Calculated properties

Crystal, Symmetry, System, Functional, Remark, Principal ³¹P hyperfine value (smallest in size) [MHz], Principal ³¹P hyperfine value (middle in size) [MHz], Principal ³¹P hyperfine value (largest in size) [MHz]
4H-SiC, P63mc, "Cl on C's site next to P on C's site, 4H polytype, charge -1, spin 1/2, on the hexagonal site of C and the quasi-cubic site of C, about C1 symmetry, nucleus: P with 4 Si at 2.10 to 2.15 Å, part of the defect, 4.85 Å from the atom with the most spin", DFT-HSE06, probably depends on the cell's size; the isotropic part lacks core polarization, -0.72, -1.07, -1.15